Simulation summary

BaHIS (space group P6_3mc) by LDA (remark: doubtful) => hole mass (harmonic mean over directions) 2.479 m_e
Ga2LaMgNi2 (space group P-3m1) by PBEsol+DMFT => calculated band gap 0.0 eV
Ba2MnO2SSeZn (space group P3m1), (0001)-layered antiferromagnetic order by r²SCAN => net magnetic moment 0.0 μB/atom
KO2Ta (space group R3m) by PBEsol => mean electron effective mass 0.59 m_e
BaGeLi2S4 (space group I-4) by PBEsol => density 2.904 g/cm³, mean distance to the nearest neighbour 2.403 Å; vs measured: BaGeLi2S4 (tetragonal, I-42m): density 3.303 g/cm³ (X-ray density)
Mn2SiV (space group P4/mmm), +3% (001) biaxial strain, out-of-plane dimension fixed by PBEsol+SOC => density of states within about 0.2 eV of the Fermi level 0.773 states/eV per atom, largest spin moment on one atom 0.639 μB, largest orbital moment on one atom, in size 0.012 μB
Al4CoIr5 (space group P4/mmm), +1% isotropic strain within the (001) plane by PBEsol+DMFT => largest lasting moment of a d shell in the paramagnet 1.817 μB, largest instantaneous moment of a d shell 2.003 μB
AgAl5NiRh (space group P3m1), under an applied pressure of 6 GPa by SCAN => density of states within about 0.2 eV of the Fermi level 0.211 states/eV per atom